DFT results

| compound | system | theory | closest H···Cu contact, H of the molecule to Cu of the surface [Å] | elevation of the precursor's Ru above the highest non-hydrogen atom of the undisturbed layer [Å] | sum of the Bader net atomic charges over the adsorbed molecule [e] |
|---|---|---|---|---|---|
| pristine Cu(111) | tricarbonyl(2,3-dimethylbutadiene)ruthenium adsorbed on a full inhibitor layer of ethanol (bound by EtOH → C2H5O* + ½ H2; 4.7 per nm²), less one molecule per cell,, supercell area of 1.48 nm² | r2SCAN+rVV10 | 2.91 | 3.0 | -0.06 |